1. H interstitial near the amorphous HfO₂/amorphous In₂O₃ interface, 2.1 Å into the amorphous In2O3 from interface 2, bonded to 1 O at charge +1, bonded to 1 In at charge -1: HISS (remark: one site in one model; shallow levels aren't counted) most stable charge state over the full E_F range of the a-In₂O₃ bandgap 1 e
2. Al₀.₆₇Sc₀.₃₃N (wurtzite), Gd content 2.08% of cation sites, stress-free, one quasi-random Al31Sc16GdN48 cell: r²SCAN+rVV10 (remark: the same calculation in HSE06 missed its lab check; 4f levels left out) theoretical band gap E_g (counting any defect levels) 3.7 eV
3. saddle point of the gas-phase IrF₆ + (CH₃)₃CNH₂ → Ir((CH₃)₃CNH)F₅ + HF protolysis step, quartet path: ωB97X-D3(BJ) interatomic distance R(H-F) of the incipient bond 0.97 Å, forming-bond H-F Mayer BO 0.85
4. gaseous Ru(C6H6)2⁻, doublet, rearranged, anion of: bis(benzene)ruthenium: ωB97X-D3(BJ) (remark: the ion is at best metastable) zero-point vibrational energy 5.421 eV
5. amorphous InZnO_x (In/Zn = 2/1), In atom (neighbours O at 2.08, 2.10, 2.13, 2.18 and 2.23 Å; nearest metal In at 3.12 Å; 4.67 Å from the defect) at an O vacancy (charge +1; the missing O was bonded to 3 In; nearest metals In at 1.5 Å, In at 1.9 Å, In at 3.4 Å, Zn at 3.5 Å and In at 3.5 Å): HSE06 on r²SCAN geometries (remark: a learned potential made the glass; it may ionize in a larger cell; this form is never the stable one in HSE06) s-orbital spin population in the atom's PAW sphere 0.004 electrons, p component of the local spin magnetization in the PAW sphere 0.002 electrons, d-orbital spin population in the atom's PAW sphere 0.000 electrons
6. Si(100)-(2×1):Cl with one Cl on each dimer atom, etch step (*Si)2(*SiCl)GeCl + Cl2(g) → (*Si)2GeCl2 + *SiCl2 (Cl2 breaking the Ge-Si dimer bond; Ge in place of the reacting Si atom), 1.18 nm² cell: r²SCAN+rVV10 (remark: its electronic state is in doubt) r(Ge-Cl) at the TS, bond formed 3.66 Å, r(Si-Cl) at the TS, bond formed 2.54 Å, Cl–Cl distance at the saddle point, bond broken by the reaction 2.34 Å, germanium-silicon distance in the transition-state geometry, for the bond that breaks 2.53 Å, lower bound on the imaginary frequency of the transition state 330 cm^-1
7. methylated a-SiO₂ representing SiOCH, with surface densities of 2.8 nm⁻² for Si-CH₃ and 1.4 nm⁻² for OH, reaction O-H* + Hf(OiPr)4 → O-Hf(OiPr)3* + iPrOH (Hf(OiPr)4 = tetraisopropoxohafnium), 1.45 nm² cell: ωB97M-V//r²SCAN+rVV10 (remark: not checked against measurements; one patch of a glass that a learned potential made; the slab may have a lower form) reaction energy to the adsorbed products, relative to the separated reactants -1.88 eV, ΔE, separated reactants → separated products -0.84 eV, ΔE_des (gaseous product) 1.04 eV
8. slab model of the orthorhombic Pca21 Hf₀.₅Zr₀.₅O₂ (010) surface (free-standing, 6 cation layers), polar axis c, Hf and Zr in alternate planes, with 2 HCl taken up on each face per 27 Å² cell: r²SCAN+rVV10 (remark: the same calculation in HSE06 missed its lab check; sensitive to the arrangement of H; the k-mesh can miss a band edge) average bulk-referenced IP of the two surfaces 8.73 eV
9. vacancy-compensated Ga-doped Pca2₁ Hf₀.₅Zr₀.₅O₂, Ga on 6.25% of cation sites and vacancies on 1.56% of O sites, (001) film at +2% biaxial strain, one quasi-random Hf15Zr15Ga2O63 cell, uniform polarization reversal with oxygen crossing the cation planes, through Pbcm: r²SCAN+rVV10 volume per cation site at the transition state 33.27 Å^3, theoretical band gap E_g (at the transition state) 3.5 eV
10. atomic bromine adsorbed on the silicon-terminated (111) surface of C54-phase TiSi₂ precovered with 8.8 silicon atoms per square nanometer, 1.36 nm² cell: RPBE//rev-vdW-DF2 (remark: the same calculation in rev-vdW-DF2 missed its lab check on clean surfaces) E_ads (negative if bound) -2.38 eV, shift in adsorption energy vs. the clean surface (positive if weaker) 0.03 eV
11. two-atom system of uncharged Ar and Sr in free space, lowest electronic state found, relative to the separate atoms: scalar-relativistic ωB97M-V (remark: not checked against measurements) energy relative to the separated atoms at R = 3.25 Å 0.178 eV, energy relative to the separated atoms at R = 3.5 Å 0.101 eV, energy relative to the separated atoms at R = 3.75 Å 0.050 eV, energy relative to the separated atoms at R = 4 Å 0.019 eV
12. porous organosilicate glass (SiCOH) with a CH3:Si ratio of 2:3 (Si₂₇C₁₈O₄₅H₅₄ model), one CO2 molecule, at one cell's lowest site, centred 2.64 Å from the nearest atom of the undisturbed glass, closest contact O to H 2.58 Å: rev-vdW-DF2 on r²SCAN+rVV10 geometries (remark: not checked against measurements; the glass is a bond-switching model) incorporation energy relative to the isolated gas species (negative if bound) -0.34 eV
13. gaseous Ru(Me-amd), name: (N,N'-dimethylacetamidinato)ruthenium: ωB97X-D3(BJ) (remark: a ground state's spin is unsure) zero-point vibrational energy 3.560 eV
14. formation of the neutral complex [Ca(HPO₄)(H₂O)₇] from [Ca(H₂O)₉]²⁺ and HPO₄²⁻ with release of 2 H₂O in aqueous solution, ligand, in any protonation state: phosphate: r²SCAN-D4/SMD//B3LYP-D4 with no outer waters (remark: the same calculation in ωB97M-V/SMD missed its lab check; the method's mean absolute error on like measurements is 8.8 log units) base-10 logarithm of the binding constant K at 25 °C 13.0
15. amorphous Al₂O₃ surface with an OH density of 7.2 nm⁻², bis(ethylbenzene)molybdenum adsorbed on a full inhibitor layer of ethanol (bound by EtOH + OH* → C2H5O* + H2O; 5.4 per nm²), 1.11 nm² cell: rev-vdW-DF2//r²SCAN+rVV10 (remark: not checked against measurements; crowded by its periodic images; one patch of a glass that a learned potential made; the slab has a lower form) energy of molecular adsorption, with negative values meaning bound -0.66 eV
16. 2H-tungsten(IV) selenide, Auᵢ center: HSE06 (remark: a lower state may be missing; this method missed its lab check) highest stable charge state 1 e, minimum stable charge state -1 e
17. gaseous Hf(NHMe)(OMe)3, name: trimethoxo(methylamido)hafnium: ωB97M-V//ωB97X-D3(BJ) E(cation, optimized) − E(cation, neutral geometry) -0.61 eV
18. amorphous form of InGaZnO₄, O atom (bonded to 1 In, 2 Ga and 1 Zn; 3.49 Å from the defect) at interstitial H (charge -1; as H on metal; nearest metals Zn at 1.6 Å, In at 2.0 Å, Zn at 2.5 Å, Zn at 2.5 Å and Ga at 3.0 Å): r2SCAN (remark: not checked against measurements; a learned potential made the glass; usually not the lowest form at this charge; without the cell's charged background, about 0.2 eV higher per unit of positive charge; with the core hole its sign may differ) O 1s binding energy shift in the initial-state approximation, relative to the O mean in the pristine film -0.15 eV, initial-state O 1s core-level binding energy shift relative to the same atom in the defect-free structure -0.11 eV
19. L12 lanthanum tristannide (space group Pm3̄m): r2SCAN (remark: not checked against measurements; the lattice has imaginary phonons at 295 K in one or more functionals) La-s fraction of the projected DOS at the Fermi energy 1 %, PDOS_La-p(E_F)/ΣPDOS(E_F) 1 %, PDOS_La-d(E_F)/ΣPDOS(E_F) 18 %, La-f fraction of the projected DOS at the Fermi energy 9 %, Sn-s fraction of the projected DOS at the Fermi energy 10 %, PDOS_Sn-p(E_F)/ΣPDOS(E_F) 59 %
20. gas-phase reaction GeEt4 + H2O → GeEt3(OH) + C2H6: PBE0-D3(BJ) (remark: not checked against measurements; the barrier from the reactants' complex may be much higher) enthalpy of activation at 298 K (one step, relative to separated reactants) 199.7 kJ mol⁻¹, S(TS) − ΣS(separated reactants) at 298 K and 1 bar, one step -150 J/(mol K)
21. Sc(cyclo[C(CH2)CHCHCHCH])(MeCp)2 adsorbed on Al/Sc-terminated Al3Sc(111): optB88-vdW//rev-vdW-DF2 (remark: the same calculation in rev-vdW-DF2 missed its lab check; a bond is so stretched that an adsorbate may be little more than its pieces) formation energy relative to Sc(s), CH₄(g) and H₂(g) 14.43 eV
22. interstitial O in a stack of monoclinic HfO₂(010) sandwiched between Mo(110) electrodes, 1.5 Å from the electrode's outer plane at interface 1, 9.4×10¹³ per cm²: LAK (remark: one site in one model; not checked against measurements) formation energy at the metal gate Fermi level, chemical potential from O₂ molecules -4.64 eV
23. adsorbed SiHN(C(CH₃)(NCH₃))(CH₃) on the (0001) surface of ruthenium: optB88-vdW//rev-vdW-DF2 (remark: the same calculation in rev-vdW-DF2 missed its lab check) formation energy with CH₄(g), NH₃(g), SiH₄(g) and H₂(g) as reference species 1.11 eV
24. gas-phase reaction Al(CH3CH(CH2)CH3)2(acac) → Al(CH3C(O)CHC(CH2)O)(CH3CH(CH2)CH3) + CH3CH(CH3)CH3, acac: acetylacetonate: RPBE//PBE0-D3(BJ) (remark: the same calculation in ωB97M-V missed its lab check on main-group barriers) ΔH‡(298 K), single step 215.8 kJ mol⁻¹
25. gaseous BH2F, name: fluoroborane: ωB97M-V without VV10//ωB97X-D3(BJ) permanent dipole moment (PDM) 0.77 D
26. reaction Al(acac)(CH3)2* → Al(acac)(CH3)* + CH3* on Al-terminated RuAl(100), acac: acetylacetonate: harmonic transition-state theory on RPBE//rev-vdW-DF2 (remark: no saddle, as the path falls straight to the products) log10 k_fwd (s⁻¹) at 200 °C 6.5, log10 k_fwd (s⁻¹) at 300 °C 7.4, log10 k_fwd (s⁻¹) at 400 °C 8.1, log10 of the reverse rate constant in s⁻¹ at 300 °C, per site at unit coverages 5.4, log10 of the reactive sticking probability at 300 °C -5.9
27. OH-terminated wz-CoO(0001), 5.7 bridge-bonded OH per nm², a model for cobalt's native oxide, reaction C6H6N* + H* → aniline at a full inhibitor layer of aniline (bound by aniline + OH* → C6H6N* + H2O; 3.6 per nm²), 1.40 nm² cell: optB88-vdW//r²SCAN+rVV10 (remark: r2SCAN+rVV10 missed its lab check on layers' densities and losses; a lower path may exist; this method nearly closes the oxide's gap) E_a 0.79 eV
28. cuprite red copper oxide, N_O center, in its lowest form at each charge: r2SCAN (remark: not checked against measurements) acceptor ionization energy (-1/0) 0.25 eV, pressure derivative of the (0/-1) level position above the valence-band maximum -3 meV/GPa, pressure coefficient of E_C − ε(0/-1) 21 meV/GPa
29. N-substituted anatase TiO₂ with 2 of the O atoms replaced and 1 removed in every 16 formula units, lowest arrangement found, stress-free, space group Pm: HSE06 on r²SCAN+rVV10 geometries (remark: not checked against measurements) theoretical band gap E_g 3.2 eV
30. clean tungsten (110) surface, (dimethylamino)trimethylsilane adsorbed, 1.13 nm² cell: transition-state theory on optB88-vdW//r²SCAN+rVV10 (remark: not checked against measurements) Arrhenius parameter E_a of molecular desorption at 250 °C 1.09 eV, log10 of the rate coefficient for molecular desorption in s⁻¹ at 150 °C 6.1, log10 of the rate coefficient for molecular desorption in s⁻¹ at 250 °C 8.6, log10 of the rate coefficient for molecular desorption in s⁻¹ at 350 °C 10.2, log10 of the rate coefficient for molecular desorption in s⁻¹ at 450 °C 11.4
31. amorphous InGaO_x (In/Ga = 1/1), O atom (bonded to 1 In and 2 Ga; 2.88 Å from the defect) at interstitial H (charge +1; as a hydroxyl; nearest metals Ga at 2.4 Å, In at 2.6 Å, Ga at 2.9 Å, In at 3.0 Å and In at 3.2 Å): r2SCAN (remark: such values missed their lab check; a learned potential made the glass) ¹⁷O quadrupole coupling C_Q (eQV_zz/h) 5.26 MHz, quadrupolar asymmetry parameter η_Q 0.36
32. polar orthorhombic (Pca21) Hf0.5Zr0.5O2 with Ce on 6.25% of the cation sites, clamped to the polar phase's (001) plane at -3% biaxial strain, in its own lowest orientation, one quasi-random Hf15Zr15Ce2O64 cell: HSE06 on r²SCAN+rVV10 geometries (remark: not checked against measurements) HOMO offset relative to the polar Pca2_1 film, with levels aligned at the anions -0.09 eV, lowest unoccupied level relative to that of the polar Pca21 film, aligned at the anions -0.14 eV